MoN₂ (P-6m2, hexagonal), O(N) defect by derived from HSE06, and from the study of a defect (r2SCAN, against HSE06's band edges) => formation energy of the ionised donor at the conduction-band bottom 2.90 eV